First-principles data

With HSE06 on r2SCAN geometries, we obtain for a Ga atom (neighbours O at 1.82, 1.86, 1.99 and 2.03 Å; nearest metal Ga at 2.81 Å; 1.82 Å from the defect) at an O vacancy (charge +1; the missing O was bonded to 3 Ga; nearest metals Ga at 1.6 Å, Ga at 1.8 Å, Ga at 2.1 Å, Ga at 3.2 Å and Ga at 3.9 Å) in amorphous indium gallium oxide with an atomic In:Ga ratio of 1:5 (remark: a learned potential made the glass; this form is never the stable one in HSE06) a net s spin on the atom (in its PAW sphere) of 0.035 electrons, a net p spin on the atom (in its PAW sphere) of 0.052 electrons and a net d spin on the atom (in its PAW sphere) of 0.015 electrons. Calculations on the reaction Si-N + H2O → Si-OH + H-N of one molecule with one Si-N bond in amorphous SiOCN with 11% H (modelled as Si40O40N18C10H14) (at one 1.72 Å bond picked as typical, with the attacked Si bonded to 2 O and 2 N, and the leaving N to 3 Si at angles of 122° and 127° to the bond, with the molecule beside it, before it reacts) with r2SCAN+rVV10 (remark: the glass is a bond-switching model) yield a Bader charge of the attacked Si of 3.18 e, a Bader charge of the leaving N of -2.30 e, a Bader charge of the molecule's O of -1.27 e and a Bader charge of the transferred H of 0.64 e. Calculations on EtNH2 adsorbed on amorphous SiO2 with 4.1 OH per nm² (coverage 0.69 per nm², intact) with r2SCAN+rVV10 (remark: one small patch, and a learned potential made the glass; the surface is metastable, as it has a lower form) yield a shortest hydrogen bond (O-H···N, from the surface's H to the acceptor) of 1.48 Å and a largest change in C-N bond length on adsorption of 0.013 Å. Calculations on interstitial Zr in monoclinic ZrO2 [P21/c] (charge +3, spin 1/2, about C1 symmetry, nucleus: Zr with 7 O at 2.01 to 2.36 Å and 1 Zr at 2.57 Å, 2.57 Å from the atom with the most spin) with HSE06 yield a net spin on the atom (in its Voronoi cell) of 0.334 electrons, a net s spin on the atom (in its PAW sphere) of 0.027 electrons, a net p spin on the atom (in its PAW sphere) of 0.004 electrons, a net d spin on the atom (in its PAW sphere) of 0.248 electrons and a net f spin on the atom (in its PAW sphere) of 0.003 electrons. With HSE06, we obtain for a substitutional As impurity at the Zn site (As(Zn)) in zinc-blende ZnSe (remark: a charge may not be stable) a highest stable charge of 2 e. With HSE06, we obtain for interstitial O (O(i)) diffusion in wurtzite aluminum nitride (path: the lowest for long-range travel, charge 0) (remark: not checked against measurements) a migration barrier of 2.07 eV, a migration volume (positive if pressure raises the barrier) of 0.2 Å³, a slope of the migration barrier with tensile biaxial strain in the (001) plane of -138 meV/%, a slope of the migration barrier with tensile strain under uniaxial stress along [100] (minimum over orientations) of -67 meV/% and a slope of the migration barrier with tensile strain under uniaxial stress along [100] (maximum over orientations) of -13 meV/%. Calculations on the reaction N-H* + Ru(EtCp)2 → N-Ru(EtCp)* + EtCpH (Ru(EtCp)2 = bis(ethylcyclopentadienyl)ruthenium) at a full inhibitor layer of butyltrihydroxysilane (bound by Si(nBu)(OH)3 + NH2* → SiC4H11O3* + NH3; 3.4 per nm²), less one molecule per cell, on amorphous Si3N4 film surface with NH2 and NH site densities of 4.3 and 4.3 nm⁻², respectively (1.16 nm² cell) with HSE06-D3(BJ)//r2SCAN+rVV10 (remark: not checked against measurements; its edge-sharing tetrahedra may be unusually reactive; one patch of a glass that a learned potential made; the reference layer relaxed to a lower form; the slab has a lower form) yield a reaction energy (from the separated reactants to the adsorbed products) of 1.86 eV. Calculations on Zr5Pb3 [P6_3/mcm] (r2SCAN structure) with LAK + Boltzmann transport with a constant mean free path (remark: not checked against measurements) yield a transverse orbital magnetoresistance Δρ/ρ (averaged over three axes, with field times mean free path at 100 T nm) of 2.2 %, a transverse orbital magnetoresistance Δρ/ρ (averaged over three axes, with field times mean free path at 1000 T nm) of 58 %, a longitudinal orbital magnetoresistance Δρ/ρ (averaged over three axes, with field times mean free path at 100 T nm) of 1.1 % and a longitudinal orbital magnetoresistance Δρ/ρ (averaged over three axes, with field times mean free path at 1000 T nm) of 21 %. Calculations on the gas-phase dissociative electron attachment e⁻ + HfCl3(Me-amd) → HfCl2(Me-amd) + Cl⁻ (Me-amd: N,N'-dimethylacetamidinato) with ωB97M-V//ωB97X-D3(BJ) (remark: not checked against measurements) yield a thermochemical threshold energy at 0 K of 1.66 eV. With PBE0-D3(BJ)//ωB97X-D3(BJ), we obtain for dissociative ionization of gas-phase TaOCl2 by electron impact to give TaCl2⁺ + O + 2e⁻ (remark: not checked against measurements) a thermochemical threshold energy at 0 K of 15.66 eV. Calculations on the etch step (*Si)2(*SiH)GeH + H2O(g) → (*Si)2GeH(OH) + *SiH2 (H2O breaking the Ge-Si dimer bond) on Si0.5Ge0.5(100) 2×1 with a single H bonded to each dimer atom (at a site where one Ge atom starts bonded to H at 1.54, Si at 2.40, Si at 2.41, Si at 2.44 Å, 1.22 nm² cell) with r2SCAN+rVV10 (remark: one random arrangement of the alloy) yield a Ge-O distance at the transition state (a bond that the reaction forms) of 2.17 Å, a Si-H distance at the transition state (a bond that the reaction forms) of 2.29 Å, a O-H distance at the transition state (a bond that the reaction breaks) of 1.00 Å, a Ge-Si distance at the transition state (a bond that the reaction breaks) of 3.23 Å and a lower bound on the transition state's imaginary frequency of 181 cm-1. Calculations on a Si atom (bonded to 4 O at 1.60 to 1.63 Å; 0.6 Å into the amorphous SiO2 from the interface) in a stack of orthorhombic-phase (100) Hf0.5Zr0.5O2 on top of a-SiO2 with r2SCAN ΔSCF on HSE06 geometries (remark: atoms' shifts narrowly missed their lab check; one small model of the interface; the alloy is an ordered stand-in; the frozen core made Si's shifts 12% too large in test molecules) yield a core-level Si 2p binding-energy shift (relative to the mean line inside the amorphous SiO2) of -0.88 eV. Calculations on an O atom (bonded to 3 In and 1 Zn; 3.62 Å from the defect) at an O vacancy (charge 0; the missing O was bonded to 1 In and 3 Zn; nearest metals In at 1.5 Å, Zn at 2.0 Å, Zn at 2.1 Å, Zn at 2.2 Å and Ga at 3.9 Å) in amorphous InGaZnO4 (a-InGaZnO4) with LAK on r2SCAN geometries (remark: such values missed their lab check; a learned potential made the glass) yield a quadrupole coupling C_Q of ¹⁷O of -2.02 MHz. With r2SCAN+rVV10//rev-vdW-DF2, we obtain for the dehydrogenation of Hacac* to acac* and H* over Mo(321) (Hacac: acetylacetone (enol), acac: acetylacetonate) (remark: not checked against measurements) a reaction energy (each species adsorbed separately) of -1.37 eV. Calculations on the reaction CHCHCH* → C2H2* + CH* on Si-terminated MnP-type RhSi(011) (axes b < a < c) with RPBE//rev-vdW-DF2 (remark: not checked against measurements) yield a reaction energy (each species adsorbed separately) of 1.23 eV. With ωB97M-V//ωB97X-D3(BJ), we obtain for the gas-phase dissociative ionization e⁻ + Ta(NtBu)(NEtMe) → Ta(NtBu) + NEtMe⁺ (rearranged) + 2 e⁻ (remark: not checked against measurements) a thermochemical threshold energy at 0 K of 8.85 eV. With rev-vdW-DF2, we obtain for the breakup of surface-bound CH3CC into surface-bound CH2CC and H fragments on (021)-oriented, Si-terminated C49 TiSi2 (crystal axes chosen so that a < c < b) (remark: this method missed its lab check) an activation barrier from the adsorbed reactant of 1.09 eV. With r2SCAN+rVV10, we obtain for the polar o-phase of ZrO2 (space group Pca2_1) doped with Mo at 6.25% of cation sites and charge-balanced by vacancies on 3.12% of cation sites (stress-free, one quasi-random Zr29Mo2O64 cell, uniform polarization reversal through the tetragonal structure) (remark: this method missed its lab check; real films switch at far lower fields) an intrinsic coercive field from the path's steepest slope (forward) of 9.5 MV/cm and an intrinsic coercive field from the path's steepest slope (backward) of 7.4 MV/cm. With r2SCAN, we obtain for O vacancy near the amorphous Al2O3/amorphous InGaZnO4 interface (0.7 Å into the amorphous InGaZnO4 from interface 2, at a site bonded to 1 Al + 1 Ga + 1 In) (remark: one site in one model; one charge is only metastable; the glass itself may hold the carrier; not converged with the cell's size; a lower structure may be missing; the same calculation in HSE06 missed its lab check) a transition level above valence band of amorphous InGaZnO4 (+2/0) of 2.09 eV. With rev-vdW-DF2, we obtain for the step with initial state cyclo[C(C(C)(CH2))CCHC(CH3)(O)CHCH]* and final state cyclo[C(C(C)(CH2))CCC(CH3)(O)CHCH]* + H* on Ru (10-11) (remark: not checked against measurements) a reaction energy (each species adsorbed separately) of -0.12 eV. Calculations on gaseous MoCl5(SMe2)⁻ (anion of: pentachloro(dimethyl sulfide)molybdenum) with ωB97M-V//ωB97X-D3(BJ) yield a ground-state spin multiplicity of 3. Calculations on a surface Ru atom (bonded to 6 Al and 4 Ru, and to Si and I of the adsorbate; 0.2 Å above the adsorbate-free surface's top heavy atom) beside reacted SiH2I2 (split into SiH (on Ru), H (on Ru), I (on Ru) and I (on Al and Ru)) on clean RuAl(110) surface (coverage 1.00 per nm²) with r2SCAN+rVV10 (remark: other products may be lower) yield a shortest bond length Ru-Al of 2.60 Å, a longest bond length Ru-Al of 2.76 Å, a shortest bond length Ru-Ru of 2.98 Å, a longest bond length Ru-Ru of 3.14 Å, a bond length Ru-Si (to the adsorbate) of 2.29 Å and a bond length Ru-I (to the adsorbate) of 2.72 Å. Calculations on gallium(III) oxide [C2/m] (β-gallia-type structure, axes b < c < a, β = 104°, in uniaxial strain normal to (100), lateral lattice held) with RPBE (remark: not checked against measurements; in r2SCAN an instability sets in before the peak) yield an ideal strength in uniaxial strain (first peak of the true stress) of 8.99 GPa and an engineering tensile strain at the peak stress of 7.5 %. Calculations on diffusion of the Sc self-interstitial along the coincidence interface of Al3Sc(111) with N-terminated TiN(111) (matched at 1:4 surface cells, rotated by 0°, TiN strained by -3.4% and -3.4%) with r2SCAN (remark: this method missed its lab check; an idealized interface; the defect's lowest form includes an antisite, and might come apart) yield a segregation energy from the same defect in bulk Al3Sc (negative if bound) of -2.06 eV.